Computed values

Al1 Ba2 Te4 in P2_1/m, no. 11, Br-for-Te substitution (Br_Te) (site 1 of 3), 1 in 16; optPBE-vdW (remark: doubtful: it includes the strain energy of another functional's geometry); ΔE_sub -1.05 eV
(11-20) Hf1 Ni2 Ti1 surface in R-3m, no. 166, 6.2 Å film; r²SCAN+rVV10; N(E) within ~0.2 eV of EF 0.982 states/eV per atom
Ba1 In4 Ir1 in Pmma, no. 51; r2SCAN; formation enthalpy -0.48 eV per atom
Sr2NiCu in R3m, (11-20) surface, 6.2 Å film; r²SCAN+rVV10; workfunction 3.01 eV